β-trisilicon tetranitride [P6$_3$/m, #176], hydrogen-boron pair (H$_{\mathrm{i}}$–B$_{\mathrm{Si}}$), total magnetic moment 0 μB for q = 0 and 1 μB for q = -1, metastable configuration at q = 0
functional: r2SCAN meta-GGA
remark: a lower electronic state was found; one charge is never the lowest (negative U); one vibration describes it poorly; such barriers missed their lab check, and real ones can be far lower
ΔE$_b$ for hole capture, q = -1 (classical, from potential energy curves along the configuration coordinate): 0.02 eV

baddeleyite-type hafnium dioxide, rhenium-for-hafnium substitution, overall spin moment 0 μB when the defect charge is +3, 1 μB when it is +2
functional: DD-r2SCAN
remark: the host also self-traps holes; such barriers missed their lab check, and real ones can be far lower
ΔE$_b$ for hole capture, q = +2 (classical, from potential energy curves along the configuration coordinate): 0.12 eV
ΔE$_b$ for h⁺ capture (Marcus), initial charge state +2: 0.09 eV

wurtzite GaN [P63mc], F on N's site next to a vacancy of Ga, net spin 1 μB at charge 0 and 0 μB at charge -1
functional: DD-r2SCAN
remark: from an extrapolated curve; such barriers missed their lab check, and real ones can be far lower
ΔE$_b$ for hole capture, q = -1 (classical, from potential energy curves along the configuration coordinate): 0.83 eV

elemental silicon (Si), rhenium substitutional, overall spin moment 1 μB when the defect charge is 0, 0 μB when it is -1
functional: DD-r2SCAN
remark: such barriers missed their lab check, and real ones can be far lower
height of the crossing point above the initial-state minimum in the configuration coordinate diagram, electron capture at q = 0: 1.93 eV
Marcus barrier for electron capture in charge state 0: 2.03 eV
ΔE$_b$ for h⁺ capture (Marcus), initial charge state -1: 0.71 eV

aluminium nitride (AlN), vacancy-yttrium pair (V$_{\mathrm{Al}}$–Y$_{\mathrm{Al}}$), total magnetic moment 2 μB for q = +1 and 3 μB for q = 0, metastable configuration at q = +1
functional: HISS
remark: the same atoms are lower as another defect; may be a broken-symmetry spin state; the spin is unsure; such barriers missed their lab check, and real ones can be far lower
ΔE$_b$ for hole capture, q = 0 (classical, from potential energy curves along the configuration coordinate): 0.04 eV
ΔE$_b$ for h⁺ capture (Marcus), initial charge state 0: 0.08 eV

monoclinic indium gallium zinc oxide (InGaZnO$_4$) [P2/m, #10], platinum-for-gallium substitution, ordered cations, spin moment of 1 μB in the +2 charge state and 0 μB in the +1 charge state
functional: DD-r2SCAN
remark: such barriers missed their lab check, and real ones can be far lower
height of the crossing point above the initial-state minimum in the configuration coordinate diagram, electron capture at q = +2: 0.97 eV
Marcus barrier for electron capture in charge state +2: 1.17 eV
ΔE$_b$ for hole capture, q = +1 (classical, from potential energy curves along the configuration coordinate): 0.00 eV
ΔE$_b$ for h⁺ capture (Marcus), initial charge state +1: 0.00 eV

monoclinic zirconium oxide, aluminum-for-zirconium substitution, overall spin moment 1 μB when the defect charge is 0, 0 μB when it is -1
functional: r2SCAN meta-GGA
remark: the same atoms are lower as another defect; the host also self-traps holes; from an extrapolated curve; such barriers missed their lab check, and real ones can be far lower
ΔE$_b$ for hole capture, q = -1 (classical, from potential energy curves along the configuration coordinate): 0.07 eV
ΔE$_b$ for h⁺ capture (Marcus), initial charge state -1: 0.11 eV

β-gallia, vacancy on the oxygen sublattice, 3-coordinate O site, mean O–Ga bond length 1.91 Å, spin-only moments 0 μB (charge +2) and 1 μB (charge +1), charge +2 in a higher-lying local minimum
functional: HISS
remark: one charge is never the lowest (negative U); one vibration describes it poorly; from an extrapolated curve; such barriers missed their lab check, and real ones can be far lower
height of the crossing point above the initial-state minimum in the configuration coordinate diagram, electron capture at q = +2: 0.06 eV
Marcus barrier for electron capture in charge state +2: 0.03 eV

alpha-quartz SiO2 [P3221], C on O's site, net spin 0 μB at charge +2 and 1 μB at charge +1
functional: DD-r2SCAN
remark: one charge is never the lowest (negative U); such barriers missed their lab check, and real ones can be far lower
ΔE$_b$ for hole capture, q = +1 (classical, from potential energy curves along the configuration coordinate): 0.71 eV
ΔE$_b$ for h⁺ capture (Marcus), initial charge state +1: 0.64 eV

4H-carborundum [P6$_3$mc, #186], carbon self-interstitial, total magnetic moment 2 μB for q = 0 and 1 μB for q = -1, metastable configuration at q = -1
functional: DD-r2SCAN
remark: the spin is unsure; such barriers missed their lab check, and real ones can be far lower
height of the crossing point above the initial-state minimum in the configuration coordinate diagram, electron capture at q = 0: 0.02 eV
Marcus barrier for electron capture in charge state 0: 0.01 eV